Calculated properties

formula; system; theory; remark; result
a-SiO2 (4.1 OH/nm²); "reaction O-H* + Mo(cht)(CO)3 → O-Mo(CO)3(cht·H)* (Mo(cht)(CO)3 = tricarbonyl(cycloheptatriene)molybdenum) at a full inhibitor layer of bis(dimethylamino)dimethylsilane (bound by SiMe2(NMe2)2 + H* → SiC4H12N* + C2H7N; 2.1 per nm²), less one molecule per cell,, A = 1.45 nm² per cell"; rev-vdW-DF2//r2SCAN+rVV10; "not checked against measurements; a lower path may exist; one patch of a glass that a learned potential made; the reference layer relaxed to a lower form; the slab has a lower form"; "transition-state energy relative to the separated reactants 0.87 eV; surface reaction barrier starting from the adsorbed state 1.60 eV; change in transition-state energy on inhibition, inhibited minus uninhibited, most favourable site on each surface 0.83 eV"
clean Ru(0001); "reaction Ta(NtBu)(NMe2)3 → C10H26N4Ta* + H* (by C-H scission; Ta(NtBu)(NMe2)3 = (tert-butylimido)tris(dimethylamido)tantalum) at a full inhibitor layer of aniline (bound by aniline → C6H6N* + ½ H2; 1.9 per nm²), A = 1.57 nm² per cell"; rev-vdW-DF2//r2SCAN+rVV10; not checked against measurements; "transition-state energy relative to the separated reactants -0.17 eV; surface reaction barrier starting from the adsorbed state 0.77 eV; change in transition-state energy on inhibition, inhibited minus uninhibited, most favourable site on each surface 2.61 eV; reaction energy to the adsorbed products, relative to the separated reactants -0.75 eV"
a-Si3N4 with 4.3 NH2/nm² and 4.3 NH/nm²; "reaction [C2H3O2]* + Mo(cht)(CO)3 → [C2H3O2]Mo(cht)(CO)2* + CO (Mo(cht)(CO)3 = tricarbonyl(cycloheptatriene)molybdenum) at a full inhibitor layer of acetic acid (bound by AcOH + NH2* → C2H3O2* + NH3; 4.3 per nm²), A = 1.16 nm² per cell"; ωB97M-V//r2SCAN+rVV10; "not checked against measurements; an unconfirmed saddle; its edge-sharing tetrahedra may be unusually reactive; one patch of a glass that a learned potential made; the slab has a lower form"; "transition-state energy relative to the separated reactants 0.84 eV; surface reaction barrier starting from the adsorbed state 1.80 eV"
clean W(110); "reaction [C2H3O2]* + Hf(NO3)4 → NO3* + [C2H3O2]Hf(NO3)3* at a full inhibitor layer of acetic acid (bound by AcOH → C2H3O2* + ½ H2; 7.4 per nm²), A = 1.48 nm² per cell"; optB88-vdW//r2SCAN+rVV10; "not checked against measurements; from a constrained structure, not a true saddle"; transition-state energy relative to the separated reactants 3.43 eV